Simulation summary

PBEsol ΔSCF on r2SCAN geometries gives a Si–O defect pair (Si(Ga)–Oᵢ) in indium gallium zinc oxide (space group P2/m) (Ga and Zn ordered in rows, charge -1, on the O site with 2 Ga at 1.89 to 1.90 Å and 2 Zn at 1.99 to 2.34 Å, atom: O with 1 Si at 1.70 Å, 1 Ga at 1.84 Å and 1 Zn at 2.03 Å, part of the defect) (remark: such values missed their lab check) an O 1s core-level binding energy shift relative to the average over O sites in the perfect crystal of -1.06 eV.